Calculated properties

Compound; Symmetry; Method; Result
Fe1 Na2 O4 Sn1; #10; r²SCAN+U shifted to the HSE06 gap; "RI (λ = 589 nm, ⊥ ab plane) 1.87; real part of the refractive index for E ∥ b at 589 nm 1.98; refractive index along the a axis at 589 nm 2.05"
monoclinic Sr₂SiO₄; -; r²SCAN; "electron effective mass m* along a direction tilted 29° from the reciprocal axis a* 0.42 m_0; conduction-band effective mass at 29° from the c axis 0.45 m_0; m_e*[010] 0.50 m_0"